First-principles data

| Compound | Symmetry | System | Functional | Density [g/cm³] | Mean distance to the nearest neighbour [Å] | Shortest distance from Ta to its first shell of neighbours [Å] | Longest distance from Ta to its first shell of neighbours [Å] | Strain normal to the (001) plane [%] |
|---|---|---|---|---|---|---|---|---|
| Ca2Ta2O7 | Fd-3m, #227 | biaxially strained by +1% in the (001) plane | hybrid DFT (HSE06) | 6.385 | 2.057 | 1.975 | 1.985 | -0.693 |